Task: estimate the DFT-r2SCAN result for BP3N6 in P1, #1.
Answer: density ρ 3.14 g/cc, decomposition energy (negative if stable) 60 meV/atom and energy of cohesion 5.06 eV atom⁻¹

Task: estimate the DFT-r2SCAN result for PtMgF5 in P1, #1.
Answer: density ρ 4.90 g/cc, decomposition energy (negative if stable) 171 meV/atom and energy of cohesion 4.00 eV atom⁻¹

Q: What does derived from VASP (r2SCAN) and from the RPA on formation and cohesion (on r2SCAN's orbitals) give for MoTiP2 in Imm2, #44?
A: The absolute deviation of the functional's formation energy E_f from the RPA value is 0.05 eV atom⁻¹.

Task: estimate the DFT-r2SCAN result for Ga7B3 in P21/m.
Answer: total magnetic moment per atom 0.00 μ_B/atom

Q: What does r2SCAN+rVV10 give for Si3BP5 in P3m1?
A: The calculated VBM–CBM gap is 0.00 eV.

Task: estimate the DFT-r2SCAN result for Ga5Fe12V6Ge in Cmmm, #65.
Answer: total magnetic moment per atom 0.00 μ_B/atom

Task: estimate the r2SCAN+U result for Ba4Ni5Si4O20 in C2/m.
Answer: formation energy per atom -2.36 eV atom⁻¹

Q: What does r2SCAN+rVV10 give for HfCrNSe2 in P21/m, #11?
A: The cell volume per atom is 17.3 A^3/atom.

Q: What does r2SCAN+U give for In2FeMnO6 in Ibca, #73?
A: The calculated direct gap E_g^dir is 1.66 eV.

Q: What does DFT-r2SCAN give for WKN2 in I-42d, #122?
A: The formation energy per atom is -0.53 eV atom⁻¹.

Q: What does DFT-r2SCAN give for InMo2N3 in P-6m2?
A: The density ρ is 8.17 g/cc, the energy of cohesion is 5.13 eV atom⁻¹ and the Fermi-level density of states is 0.19 per eV per atom.

Q: What does DFT-r2SCAN give for Nb4P3 in I-43d, #220?
A: The formation energy per atom is -0.91 eV atom⁻¹.